compound  space group  case  functional  remark  result
splitting of Al(CH3)3F* into Al(CH3)2F* and CH3* on Al-terminated γ-TiAl(110)  -  -  RPBE//rev-vdW-DF2  this method puts whole depositions too far uphill  reaction energy for separately adsorbed reactants and products -0.21 eV
TiSi2  Fddd  neutral Ti vacancy defect (Vac_Ti), chemical potentials bounded by the elemental phases or spontaneous vacancy formation, competing compounds not considered  optB86b-vdW on r²SCAN geometries  not checked against measurements  Ti-rich formation energy 3.96 eV; Si-rich formation energy 2.30 eV
(0001) face of beta-Si3N4 carrying 6.0 NH2 and 6.0 NH groups per square nanometer  -  etch step (*N)2(*NH)GeF + H2O(g) → (*N)2GeF(OH)···*NH2 (H2O adding across the Ge-N back bond (to *NH); Ge in place of the reacting Si atom), lateral cell size: 1.50 nm²  r²SCAN+rVV10  -  computed pre-reaction bandgap of the thin slab with surface states 3.91 eV; computed band gap of the thin slab at the transition state, including surface states 3.92 eV; computed HOMO–LUMO gap of the thin slab with the reaction products adsorbed, including surface states 3.82 eV
self-trapped holes (a peroxide at charge +2) in amorphous In-Zn oxide (In:Zn = 1:3)  -  on atoms within a few Å of an O site at the top of the valence band, originally bonded to Zn at 1.98 Å, Zn at 1.98 Å, In at 2.07 Å, Zn at 2.14 Å, Fermi level at the conduction band minimum, against the perfect film  DD-PBE0  a learned potential made the glass; not checked against measurements, and a related check on crystals missed; a single hole may be bound too weakly; one site in one model  ΔE_f (charge +1) 2.05 eV
gas-phase ion-pair formation e⁻ + InMe(OEt) → InMe⁺ + OEt⁻ + e⁻  -  -  PBE0-D3(BJ)//ωB97X-D3(BJ)  not checked against measurements  thermodynamic threshold energy at 0 K 7.57 eV
Σ5 (310)[001] symmetric tilt GB in CsCl-type NiAl with Ni on Al sites  -  1.29 at/nm² of solute  DFT-r2SCAN  -  minimum Ni-Al distance 2.33 Å; minimum Ni-Ni distance 2.47 Å; grain boundary expansion relative to the clean boundary, measured along the boundary normal -0.04 Å
ZnInGaO4  R3m  Be on the In site (Be_In)  r²SCAN with HSE06 band edges + a polaron self-interaction correction  a charge may not be stable; this method missed its lab check on levels  zero-phonon line energy E_ZPL for capture of an electron by the defect with charge 0 2.13 eV; lattice reorganization energy λ (e⁻ capture, initial q = 0) 0.97 eV; mean energy of the phonons coupled to electron capture by a center of charge 0 52 meV; lower limit of the Huang-Rhys parameter for electron capture at q = 0 18.7; classical barrier for nonradiative electron capture in the 0 charge state 0.35 eV; emission FWHM at 300 K for electron capture in charge state 0 0.60 eV
Pca2₁ Hf0.5Zr0.5O2 with 3.12% Sr on cation sites, compensated by vacancies on 1.56% of O sites  -  biaxially strained (0%) (111) film, one Zr16Hf15SrO63 special quasi-random supercell, monodomain state, direction 1 the long axis and direction 3 the polar axis, with P measured from fluorite  DFT-PBEsol  not checked against measurements  elastic stiffness constant C44 83 GPa; elastic stiffness constant C55 80 GPa; elastic stiffness constant C66 113 GPa